Within DFT-PBEsol, La2PAs [P4/mmm] is found to have an E_form of -1.54 eV atom⁻¹.